First-principles data

Task: estimate the the study of doping limits (r2SCAN, against HSE06's band edges) result for CuZnGaSe₃ (space group No. 8).
Answer: E_C − E_F at the n-type doping limit 0.32 eV and lowest Fermi level attainable by p-type doping, referenced to the VBM -0.07 eV

Task: estimate the r2SCAN meta-GGA result for MAX-phase Nb₂GeC.
Answer: volume per atom 14.3 A^3/atom

Task: estimate the r2SCAN meta-GGA result for BiScO₄ (space group No. 29).
Answer: volume per atom 13.5 A^3/atom

Task: estimate the r2SCAN meta-GGA result for the (121) surface of ZrVB4 (space group Pbam).
Answer: E_surf 2.99 J/m^2

Q: What does r2SCAN+rVV10 give for the (100) surface of Cd2GeTe4 (space group I-4)?
A: The VBM depth below vacuum is 5.01 eV.

Task: estimate the r2SCAN meta-GGA result for Mg₃BeTe₄ (space group No. 31).
Answer: clamped-ion permittivity ε_∞ computed with the r2SCAN functional 5.42

Task: estimate the a search for surface states (r2SCAN) result for SrB₂O₄ (space group No. 14) (remark: may differ on a face or cut of like energy).
Answer: calculated part of the energy gap E_g taken up by surface states 1.34 eV, calculated extent of occupied surface states into the band gap 0.05 eV and calculated band gap narrowing due to unoccupied surface states 1.30 eV

Q: What does r2SCAN+rVV10 give for Mg3Sc6Hf2Te16 (space group C2/m)?
A: The net magnetization is 0.00 μB/atom.